Calculated properties

Compound; Space group; Functional; Average volume per atom [Å3/atom]
Hf2ZrSe4Te2; C2/m; PBE+D3(BJ); 26.0